First-principles data

ordered LiMg0.5Zn0.5N (#160), (11-20) surface, film thickness 3.5 Å / r²SCAN+D4 / ionization potential 3.1 eV
Na2Li2SrP2 (R-3m), (11-20) surface, 11.1 Å film / r²SCAN+D3(BJ)-ATM / ionization potential 3.6 eV
TlCdAsBr6 (P312), (11-20) surface, 13.9 Å film / DFT (PBEsol) / ionization potential 6.8 eV
SnPbS2 (#164), (10-10) surface, film thickness 11.9 Å / DFT (PBEsol) (remark: doubtful: the cells may differ in a second way, such as a distortion that only some of them made, so their differences needn't come from the stated change) / ionization potential 4.8 eV
ordered CdSe0.5Te0.5 (#8), (010) surface, film thickness 11.1 Å / HISS / ionization potential 6.2 eV
BeK4P2 (#166), (11-20) surface, film thickness 11.0 Å / DFT (PBEsol) / ionization potential 2.7 eV
SnPb4Se5 (#71), (100) surface, film thickness 8.6 Å / hybrid DFT (HSE06) / ionization potential 4.8 eV
ordered InTe0.375Se0.375S0.25, sheet / hybrid DFT (HSE06) (remark: doubtful) / ionization potential 6.2 eV
K2TlPO4 (Imm2), (100) surface, 14.2 Å film / DFT-LDA / ionization potential 5.0 eV
FeSnMgF6 (#5), (100) surface, film thickness 10.5 Å / DFT (r2SCAN) / ionization potential 4.1 eV
CaCo4Sn6, (001) film, about 9 Å thick (on the ordered crystal's own axes), with Ge for the outermost Sn / DFT (r2SCAN) / ionization potential 4.9 eV
Al2InP2Sb (#156), (11-20) surface, film thickness 6.1 Å / HSE12 (remark: doubtful: this k-mesh is coarse for a metal) / ionization potential 5.5 eV
MnKCl3 (#127), (100) surface, film thickness 10.3 Å / hybrid DFT (HSE06) (remark: not the ground state) / ionization potential 6.8 eV
SiTe (#36), sheet, 3-layer / rVV10 / ionization potential 4.6 eV
SnRa2 (#225), (111) surface, film thickness 9.8 Å / r²SCAN+SOC / ionization potential 2.1 eV
Zn2MgS2Te (#44), (010) surface, film thickness 10.2 Å / rev-vdW-DF2 / ionization potential 5.2 eV
Ba3Se2Po (P-3m1), (10-10) surface, 4.1 Å film / hybrid DFT (HSE06) / ionization potential 4.0 eV
PbGeI4 (C2/m), sheet, 1 layer / r²SCAN+rVV10 / ionization potential 6.3 eV
α-Ga2O3, (0001) surface, film thickness 6.7 Å / DFT (r2SCAN) / ionization potential 7.3 eV
HgTlCl3 (#62), (010) surface, film thickness 8.6 Å / hybrid DFT (HSE06) / ionization potential 7.3 eV
WMoS2Te2 (Pm), sheet, 2 layers / rVV10 (remark: doubtful) / ionization potential 5.9 eV
In2Sb4Se4Te5 (#8), sheet, 2-layer / r²SCAN+D3(BJ)-ATM / ionization potential 5.3 eV
Al3PAs2 (#5), (100) surface, film thickness 11.9 Å / DFT (PBEsol) / ionization potential 5.5 eV
PtFeHf2Sb2 (#122), (110) surface, film thickness 10.9 Å / mTASK / ionization potential 3.4 eV